Computed values

With optB88-vdW//rev-vdW-DF2, we obtain for Zn(C₂H₅)(hexafluoroacetylacetonate) adsorbed on Cu(111) (hfac: hexafluoroacetylacetonate) (remark: the same calculation in rev-vdW-DF2 missed its lab check on binding energies) a harmonic ΔG_ads at 200 °C, 10 Pa of 0.00 eV, a harmonic ΔG_ads at 300 °C, 10 Pa of 0.28 eV and a harmonic ΔG_ads at 400 °C, 10 Pa of 0.56 eV.
With RPBE//rev-vdW-DF2, we obtain for TaBr₄ on Si-terminated TaSi₂(10-12) (remark: the same calculation in rev-vdW-DF2 missed its lab check on binding energies) a harmonic ΔG_ads at 200 °C, 10 Pa of 0.07 eV, a harmonic ΔG_ads at 300 °C, 10 Pa of 0.36 eV and a harmonic ΔG_ads at 400 °C, 10 Pa of 0.65 eV.
Calculations on CH₃CHNCH₃ on the Al/Sc-terminated (111) surface of Al₃Sc with optB88-vdW//rev-vdW-DF2 (remark: the same calculation in rev-vdW-DF2 missed its lab check on binding energies) yield a harmonic ΔG_ads at 200 °C, 10 Pa of -0.44 eV, a harmonic ΔG_ads at 300 °C, 10 Pa of -0.15 eV and a harmonic ΔG_ads at 400 °C, 10 Pa of 0.13 eV.
Calculations on Al(Me-amd)(C2H5)2 adsorbed on Al-terminated θ-CuAl2(001) (Me-amd: N,N'-dimethylacetamidinate) with rev-vdW-DF2 (remark: this method missed its lab check on binding energies) yield a harmonic ΔG_ads at 200 °C, 10 Pa of -0.04 eV, a harmonic ΔG_ads at 300 °C, 10 Pa of 0.32 eV and a harmonic ΔG_ads at 400 °C, 10 Pa of 0.68 eV.
With RPBE//rev-vdW-DF2, we obtain for SiBr2 adsorbed on Mo(111) (remark: the same calculation in rev-vdW-DF2 missed its lab check on binding energies) a harmonic ΔG_ads at 200 °C, 10 Pa of -1.54 eV, a harmonic ΔG_ads at 300 °C, 10 Pa of -1.28 eV and a harmonic ΔG_ads at 400 °C, 10 Pa of -1.02 eV.
With r2SCAN+rVV10//rev-vdW-DF2, we obtain for C₂H₂ adsorbed on Ru/Si-terminated CsCl-type RuSi(110) (remark: the same calculation in rev-vdW-DF2 missed its lab check on binding energies) a harmonic ΔG_ads at 200 °C, 10 Pa of -0.78 eV, a harmonic ΔG_ads at 300 °C, 10 Pa of -0.52 eV and a harmonic ΔG_ads at 400 °C, 10 Pa of -0.26 eV.
With optB88-vdW//rev-vdW-DF2, we obtain for SiO on the Al/Rh-terminated (110) surface of RhAl (remark: the same calculation in rev-vdW-DF2 missed its lab check on binding energies) a harmonic ΔG_ads at 200 °C, 10 Pa of -1.48 eV, a harmonic ΔG_ads at 300 °C, 10 Pa of -1.23 eV and a harmonic ΔG_ads at 400 °C, 10 Pa of -0.98 eV.
With rev-vdW-DF2, we obtain for MoO₂ on Mo/N-terminated β-Mo₂N(001) (remark: this method missed its lab check on binding energies) a harmonic ΔG_ads at 200 °C, 10 Pa of -4.85 eV, a harmonic ΔG_ads at 300 °C, 10 Pa of -4.56 eV and a harmonic ΔG_ads at 400 °C, 10 Pa of -4.27 eV.
Calculations on IrH(PF₃)₄ on the Al/Ir-terminated (110) surface of IrAl with rev-vdW-DF2 (remark: this method missed its lab check on binding energies) yield a harmonic ΔG_ads at 200 °C, 10 Pa of 0.82 eV, a harmonic ΔG_ads at 300 °C, 10 Pa of 1.10 eV and a harmonic ΔG_ads at 400 °C, 10 Pa of 1.37 eV.
With RPBE//rev-vdW-DF2, we obtain for CH2CHCCH adsorbed on Ru(10-11) (remark: the same calculation in rev-vdW-DF2 missed its lab check on binding energies) a harmonic ΔG_ads at 200 °C, 10 Pa of -1.39 eV, a harmonic ΔG_ads at 300 °C, 10 Pa of -1.09 eV and a harmonic ΔG_ads at 400 °C, 10 Pa of -0.79 eV.
With r2SCAN+rVV10//rev-vdW-DF2, we obtain for the CF₃C(O)CCOH/Ir(211) adsorption system (remark: the same calculation in rev-vdW-DF2 missed its lab check on binding energies) a harmonic ΔG_ads at 200 °C, 10 Pa of -3.39 eV, a harmonic ΔG_ads at 300 °C, 10 Pa of -3.06 eV and a harmonic ΔG_ads at 400 °C, 10 Pa of -2.74 eV.
Calculations on Si3H8 adsorbed on Ni/Si-terminated NiSi(010) (axes b < a < c) with optB88-vdW//rev-vdW-DF2 (remark: the same calculation in rev-vdW-DF2 missed its lab check on binding energies; an adsorbate has partly split; some starts fell apart, so it may be short-lived) yield a harmonic ΔG_ads at 200 °C, 10 Pa of -0.12 eV, a harmonic ΔG_ads at 300 °C, 10 Pa of 0.17 eV and a harmonic ΔG_ads at 400 °C, 10 Pa of 0.46 eV.